DFT results

Task: estimate the WC result for cubic Ba4Au [Pm-3m, No. 221].
Answer: density of states within about 0.2 eV of the Fermi energy 0.898 states/eV per atom